First-principles data

formula  symmetry  case  theory  remark  substitution energy E_sub [eV]
HgGa4Sb4Te  R3m, rhombohedral  arsenic incorporated on the antimony sublattice (As_Sb) (site 3 of 4), 1 in every 16 substituted  SevenNet-l3i5 (machine-learned potential)  -  -0.24
NbIrNiZn  I-4m2  Pt substituting for Ni, 1 in 8  PBEsol  -  -0.55
La6GeAs3S2  P-1, triclinic  aluminum incorporated on the arsenic sublattice (Al_As) (site 2 of 2), 1 in every 9 substituted  r²SCAN  -  4.20
ScAl2  P63/mmc, hexagonal  yttrium incorporated on the scandium sublattice (Y_Sc), 1 in every 12 substituted  LDA  doubtful: it includes the strain energy of another functional's geometry  -0.06
scandium(III) sulfide  Fddd, orthorhombic  molybdenum incorporated on the scandium sublattice (Mo_Sc) (site 1 of 2), 1 in every 16 substituted  HSE06  doubtful: it includes the strain energy of another functional's geometry  3.89
ScAg2In  Fm-3m  Zn substituting for Ag, 1 in 16  SevenNet-0 (machine-learned potential)  -  0.06
chalcopyrite zinc tin arsenide  -  platinum incorporated on the zinc sublattice (Pt_Zn), 1 in every 8 substituted  PBEsol  doubtful  0.64
Al7P3As4  R3m, rhombohedral  cadmium incorporated on the aluminum sublattice (Cd_Al) (site 2 of 7), 1 in every 21 substituted  optB88-vdW  doubtful: it includes the strain energy of another functional's geometry  2.05
Hf4MoC3N2  R-3m, rhombohedral  boron incorporated on the nitrogen sublattice (B_N), 1 in every 6 substituted  HSE06  doubtful: it includes the strain energy of another functional's geometry  2.55
ZrNb5N6  P-6m2, hexagonal  carbon incorporated on the nitrogen sublattice (C_N) (site 1 of 3), 1 in every 24 substituted  r²SCAN  -  1.57
PdCu7  Fm-3m, cubic  nickel incorporated on the palladium sublattice (Ni_Pd), 1 in every 4 substituted  MACE-MPA-0 (machine-learned potential)  -  0.37
SrMo6Se8  R-3  Cl substituting for Se (3-fold site), 1 in 16  PET-OMat-S (machine-learned potential)  -  -0.71
Ti3Si  Cmcm, orthorhombic  aluminum incorporated on the silicon sublattice (Al_Si), 1 in every 8 substituted  r²SCAN  -  0.81
SrCu  P63/mmc  Pt substituting for Cu (site 2 of 2), 1 in 16  rev-vdW-DF2  doubtful: it includes the strain energy of another functional's geometry  -1.37
ordered RhNiAs0.5P0.5  P4mm, tetragonal  antimony incorporated on the arsenic sublattice (Sb_As), 1 in every 4 substituted  AM05  doubtful: it includes the strain energy of another functional's geometry  0.74
Ba2ZnO3  C2/c, monoclinic  cobalt incorporated on the zinc sublattice (Co_Zn), 1 in every 4 substituted  r²SCAN  -  1.01
La2AuCu4Si3  C222  In substituting for Si (4-fold site), 1 in 9  r²SCAN  -  -0.04
CdZn5S3Se3  Cm, monoclinic  aluminum incorporated on the zinc sublattice (Al_Zn) (site 3 of 5), 1 in every 15 substituted  PBEsol  -  0.85
ordered In0.125Ga0.5Al0.375P  Pm, monoclinic  tin incorporated on the gallium sublattice (Sn_Ga) (site 3 of 3), 1 in every 8 substituted  PBEsol  doubtful  1.54
ordered Mg0.25Cd0.25Zn0.5Se  I-42m, tetragonal  sulfur incorporated on the selenium sublattice (S_Se), 1 in every 16 substituted  MACE-MPA-0+D3(BJ) (machine-learned potential)  -  -0.30
ordered Ga0.125Al0.875P0.375As0.625  Pm, monoclinic  zinc incorporated on the aluminum sublattice (Zn_Al) (site 6 of 7), 1 in every 14 substituted  PBEsol  -  1.26
MgAu4Zn2Al  R-3m  Si substituting for Al, 1 in 4  MACE-MPA-0 (machine-learned potential)  -  1.30
bct protactinium  -  substitutional zirconium (Zr_Pa), 1 in every 32 substituted  HSE06  doubtful: it includes the strain energy of another functional's geometry  0.31
GaAlP2  P3m1  B substituting for Al (site 3 of 4), 1 in 16  HSE06  doubtful: it includes the strain energy of another functional's geometry  2.11